{"formula": "Mo₃O₈", "sg": "No. 65", "xc": "r2SCAN+rVV10", "cell volume per atom [Å^3/atom]": 13}